Simulation summary

Sr4CaCu (P4/mmm, tetragonal)
functional: HSEsol
average volume per atom: 42.5 Å3/atom

Mo3S4Te2 (P-3m1)
functional: rev-vdW-DF2
average volume per atom: 20.0 Å3/atom